At the HSE06-D3(BJ)//r2SCAN+rVV10 level, tetrakis(dimethylamido)hafnium adsorbed on a full inhibitor layer of (3-aminopropyl)triethoxysilane (bound by APTES + H* → SiC7H18NO2* + C2H6O; 1.4 per nm²) on amorphous SiO₂ with 4.1 OH/nm² (cell footprint 1.45 nm²) (remark: not checked against measurements; one patch of a glass that a learned potential made; the slab has a lower form) shows a molecular adsorption energy (negative if bound) of -0.72 eV. According to rev-vdW-DF2//r2SCAN+rVV10, (tert-butylimido)tris(dimethylamido)tantalum adsorbed on a full inhibitor layer of (dimethylamino)trimethylsilane (bound by SiMe3(NMe2) → SiC5H14N* + ½ H2; 2.0 per nm²) on W(110) (clean surface) (cell footprint 1.48 nm²) (remark: not checked against measurements) has a molecular adsorption energy (negative if bound) of -0.63 eV. At the rev-vdW-DF2//r2SCAN+rVV10 level, WOCl4 adsorbed on amorphous Si₃N₄ surface with 4.3 NH₂ nm⁻² and 4.3 NH nm⁻² (cell footprint 1.16 nm²) (remark: not checked against measurements; includes a surface proton's move; one patch of a glass that a learned potential made; the slab has a lower form) shows a molecular adsorption energy (negative if bound) of -1.79 eV. According to rev-vdW-DF2//r2SCAN+rVV10, tricarbonyl(trimethylenemethane)ruthenium adsorbed on a full inhibitor layer of methanethiol (bound by MeSH → CH3S* + ½ H2; 6.3 per nm²) on Ru(0001) (clean surface) (cell footprint 1.57 nm²) (remark: not checked against measurements) has a molecular adsorption energy (negative if bound) of -0.29 eV.